First-principles data

Cl4GeSi (Pmn21) by SCAN+rVV10 -> energy of mixing from SiCl2 and GeCl2 in the Pnma structure 0.614 meV/atom